DFT results

## TiO(SO$_4$)·H$_2$O (space group P2$_1$2$_1$2$_1$)
r2SCAN+rVV10 results
theoretical band gap: 3.09 eV

## Ba$_2$CaI$_6$ (space group P2$_1$/c)
r2SCAN+rVV10 results
theoretical band gap: 3.90 eV